Calculations on Cs2Hg6Te7 in No. 102 (spin-paired calculation) with r2SCAN+rVV10 yield an E_f of -0.4 eV per atom.

Calculations on KRhTe2 in No. 160 with r2SCAN yield a calculated band gap of 0.7 eV.

With r2SCAN, we obtain for CsH2PO4 in No. 43 a total magnetic moment per atom of 0.0 μB per atom.

With r2SCANh, we obtain for Zn2SiSe4 in No. 121 a total magnetic moment per atom of 0.0 μB per atom.

With r2SCAN, we obtain for TiPdSn in No. 194 a ferromagnetic stabilization energy relative to the lowest competing magnetic order of -30 meV per magnetic atom.

With r2SCAN, we obtain for FeAuAl3 in No. 156 a total magnetic moment per atom of 0.3 μB per atom.

With PBEsol+DMFT at 600 K, we obtain for CoFeF6 in No. 10 (double counting: following, kelvin: 600) a DMFT magnetic-ion character of the band-edge states (lesser of the two edge values, 0 if there is no gap or a broad band defines it) of 81 %.

With PBEsol+DMFT at 600 K with a fixed double counting, we obtain for V2MoO6 in P42/mnm (double counting: fixed, kelvin: 600) a DMFT magnetic-ion character of the band-edge states (lesser of the two edge values, 0 if there is no gap or a broad band defines it) of 0.0 %.

Calculations on LiZn2InSe4 in Pc with derived from G0W0 with the Wannier-Mott model (from r2SCAN) yield a calculated absolute offset of the optical energy gap from 2.5 eV of 0.19 eV.

Calculations on Rb2CuP3S9 in No. 1 with r2SCAN, on the structure from HSEsol yield an optical relative permittivity at the r²SCAN level of 3.57.

With r2SCAN+U, we obtain for FeOsO4 in No. 14 a ferromagnetic stabilization energy relative to the lowest competing magnetic order of -70 meV per magnetic atom.

Calculations on KLiPdS2 in No. 12 with r2SCAN+rVV10 yield a total magnetic moment per atom of 0.0 μB per atom.

With r2SCAN, we obtain for CsScP2O7 in P312 a mean atomic volume of 15 Å^3/atom.

With PBE+U, we obtain for CoF4 in No. 14 (remark: the magnetic order is undecided) a total magnetic moment per atom of 0.6 μB per atom.

Calculations on Ba2Zr3Ti2O9 in No. 123 with r2SCAN yield an E_f of -3.2 eV per atom.

Calculations on NbMo4Si3 in No. 12 with PBE yield a mean atomic volume of 15 Å^3/atom.